First-principles data

When Au3 In1 Sc2 (#164) is calculated with DFT (PBEsol), the density of states within about 0.4 eV of the Fermi level is 0.512 states/eV per atom, the shear modulus (Hill average) is 31.47 GPa, the Young's modulus (Hill average) is 86.44 GPa, the elastic constant C11 is 179.7 GPa, the elastic constant C12 is 96.98 GPa and the elastic constant C13 is 74.55 GPa.
We ran PBEsol+DMFT on the (101) surface of Cr2CoB2 (P4/mbm) (5.2 Å film) and found that its largest lasting moment of a d shell in the paramagnet is 4.005 μB and its largest instantaneous moment of a d shell is 4.151 μB.
When a neutral vacancy on the gallium sublattice (site 1 of 3) in Al2 Ga3 N2 P3 (#8) (pure-element reservoirs, 30-atom supercell) is calculated with r²SCAN+rVV10, the formation energy is 3.81 eV.
We ran HSE06 hybrid DFT on Bi1 Cr4 Se8 (#166) and found that its largest spin moment on one atom is 3.126 μB.
We ran DFT (PBEsol) on the (001) surface of Gd2S3 (Pnma) (15.1 Å film) and found that its net magnetic moment is 2.80 μB/atom.
We ran HISS on a (110)-oriented Al2 Ga1 P3 surface (#20) (15.5 Å thin film) and found that its computed band gap is 1.80 eV.
We ran DFT-LDA on a sheet of LiSO3F (C2/m) (2 layers) and found that its electron affinity is 2.29 eV.
When a sheet of Pt1 Se2 Ta1 Te2 (#6) (1L nanosheet) is calculated with rev-vdW-DF2 (remark: doubtful), the work function is 4.56 eV.
When a neutral vacancy on the cesium sublattice in C2 Cl1 Cs1 N2 Ni1 (#139) (pure-element reservoirs, 28-atom supercell) is calculated with DFT (PBEsol), the formation energy is 3.88 eV.
We ran vdW-DF3-opt1 on P3 Y2 Zr1 (#139) and found that its computed band gap is 0.00 eV.
We ran vdW-DF on Ge3 Ni1 Pt4 Sr2 (#115) and found that its density of states within about 0.4 eV of the Fermi level is 0.704 states/eV per atom.
When a (110)-oriented Ir7 Rh3 surface (#12) (11.0 Å thin film) is calculated with HSE06 hybrid DFT, the work function is 5.38 eV.